Simulation summary

Crystal & Space group & Method & Remark & Result \\
\hline
Pd-In compound Pd$_{5}$In$_{3}$ & Cmmm & DFT (r2SCAN) & - & nearest neighbours (Pd–In) 2.69 Å; nearest neighbours (Pd–Pd) 2.83 Å \\
C$_{13}$H$_{15}$N$_{3}$O$_{2}$ & P$\bar{1}$ & r2SCAN+rVV10 & - & elastic constant (C44) 14.6 GPa; elastic constant (C55) 5.4 GPa; elastic constant (C66) 2.3 GPa; elastic constant (C14) -2.7 GPa; elastic constant (C15) -0.6 GPa; elastic constant (C16) 0.5 GPa \\
K3La2PaSe6 & C2/m & r2SCAN+rVV10 & - & mean Bader basin volume (K) 21.5 Å³; mean Bader basin volume (La) 22.7 Å³; mean Bader basin volume (Pa) 22.8 Å³; mean Bader basin volume (Se) 39.9 Å³ \\
Sc$_{3}$MgO (scandium magnesium oxide) & Pmmm & DFT (r2SCAN) & metallic, and in good metals electrons carry most of the heat & electronic thermal conductivity by Wiedemann Franz at 300 K 24 W/(m K); bulk over shear modulus 1.57; longitudinal sound speed 6.78 km/s; transverse sound speed 3.98 km/s; mean sound speed 4.41 km/s; Debye temperature 495 K; minimum lattice thermal conductivity 1.2 W/(m K) \\
MnCoB (manganese cobalt boride) & Fmmm & DFT (r2SCAN) & - & interband ε2 (0.5 eV) 61; interband ε2 (0.75 eV) 46; interband ε2 (1 eV) 38; interband ε2 (1.25 eV) 34; interband ε2 (1.5 eV) 26; interband ε2 (2 eV) 23 \\
Ra$_{2}$SrRuO$_{6}$ (radium strontium ruthenium oxide) & Fm$\bar{3}$m & DFT (r2SCAN) & - & interband ε2 (0.5 eV) 0.56; interband ε2 (0.75 eV) 0.06; interband ε2 (1 eV) 1.2; interband ε2 (1.25 eV) 5.6; interband ε2 (1.5 eV) 2.4; interband ε2 (2 eV) 3.2 \\
Nb2MnAl3 & P63/mmc & DFT (r2SCAN) & - & plasma frequency 2.38 eV; rms Fermi velocity 2.57 ×10⁵ m/s; resistivity times mean free path 23.5 ×10⁻¹⁶ Ω m²; lowest plasma frequency 2.22 eV; highest plasma frequency 2.69 eV; resistivity times mean free path along best axis 19.3 ×10⁻¹⁶ Ω m² \\
PaCl3 & Cmcm & r2SCAN+rVV10 & - & hole mass (along c) 19 m_e; hole mass (along a) 32 m_e \\
Ti3Pt4As4 & I-42m & hybrid DFT (HSE06) & - & computed band gap 1.39 eV \\
Ta6CrRu & I4/mmm & DFT (r2SCAN) & - & shear modulus 90.4 GPa; Young's modulus 239 GPa; Poisson ratio 0.32; density 15.5 g/cm³; hydrostatic bulk modulus 225 GPa; universal anisotropy index 0.03 \\
Sc2SeO6 & P321 & DFT (r2SCAN) & - & hole mass (in the ab plane) 7.1 m_e; hole mass (along c) 8.6 m_e \\
F1 O4 P1 W1 & C2/c & r2SCAN+U & - & elastic constant (C44) 5.2 GPa; elastic constant (C55) 54.8 GPa; elastic constant (C66) 57.9 GPa; elastic constant (C15) -24.0 GPa; elastic constant (C25) -13.1 GPa; elastic constant (C35) 6.3 GPa \\
Sr-Ca-In-Sn compound SrCaInSn & F$\bar{4}$3m & DFT (r2SCAN) & - & states at Fermi level with spin-orbit coupling 0.58 per eV per atom \\
Zr-Mo-Pd compound Zr$_{9}$Mo$_{4}$Pd & P6$_{3}$/mmc & DFT (r2SCAN) & - & interband ε2 (3 eV) 18; interband ε2 (5 eV) 11 \\
Hf₂Ni₂AlBi & I-42d & DFT (r2SCAN) & - & mean Bader charge (Hf) 1.54 e; mean Bader charge (Ni) -1.88 e; mean Bader charge (Al) 1.27 e; mean Bader charge (Bi) -0.59 e \\
VNiAs$_{2}$ (vanadium nickel arsenide) & Pnma & DFT (r2SCAN) & - & field gradient Vzz (V) -1.45 ×10²¹ V/m²; field gradient's asymmetry (V) 0.10; quadrupole coupling size (V) 1.83 MHz; highest NQR line (V) 0.391 MHz; field gradient Vzz (Ni) -2.53 ×10²¹ V/m²; field gradient's asymmetry (Ni) 0.40 \\